DFT results

## SmBr₂F (R3m)
r2SCAN+rVV10 results
electron effective mass: 0.91 electron masses

## C6H2N6O2 (P21/c)
r2SCAN+rVV10 results
electron effective mass: 21.00 electron masses

## perovskite RhTbO₃
r2SCAN meta-GGA results
electron effective mass: 2.80 electron masses

## C₁₆H₂₄Cl₄N₂Pd (C2)
r2SCAN+rVV10 results
electron effective mass: 3.20 electron masses